{"formula": "Mo2VSe2Te4", "sg": "P3m1, No. 156", "case": "Vac(Se)⁰ defect (site 2 of 2), 36-atom cell, μi = μi(pure element)", "xc": "r2SCAN+rVV10", "defect formation energy [eV]": 1.74}
{"formula": "MnAu2Ag6 intermetallic", "sg": "C2/m, No. 12", "case": "(001) surface plane, 12.1 Å thick", "xc": "HSE06 hybrid DFT", "calculated band gap [eV]": 0.00}
{"formula": "calcium aluminum fluoride (CaAlF6)", "sg": "Fm-3m, No. 225", "case": "(001) surface plane, 12.1 Å thick", "xc": "r2SCAN-L", "remark": "doubtful: it includes the strain energy of another functional's geometry", "E_surf [J m-2]": 0.34}
{"formula": "ScSbS3", "sg": "P21/m, No. 11", "case": "ultrathin sheet, 2 monolayers", "xc": "EV93", "ionization potential (IP) [eV]": 5.29}
{"formula": "calcium manganese rhodium phosphide (CaMnRhP2)", "sg": "I-4m2, No. 119", "case": "(100) surface plane, 5.9 Å thick", "xc": "DFT (PBEsol)", "remark": "doubtful", "DOS within ~0.2 eV of EF [states/eV per atom]": 0.679, "spin polarization P close to the Fermi level [%]": -23.21, "largest single-site spin moment (m_max) [μB]": 2.368}
{"formula": "Mg2SeS", "sg": "Fmm2, No. 42", "xc": "DFT (PBEsol)", "bulk modulus B0 [GPa]": 38}
{"formula": "Pd12AuBi3 intermetallic", "sg": "P4/mmm, No. 123", "case": "Pt(Pd) defect (site 2 of 5), 1-in-24 replacement", "xc": "r2SCAN meta-GGA", "DOS within ~0.4 eV of EF [states/eV per atom]": 0.476}
{"formula": "SnSi6C", "sg": "Cm", "case": "(010) surface, 7.3 Å film", "xc": "TPSS", "ionization potential (IP) [eV]": 4.54}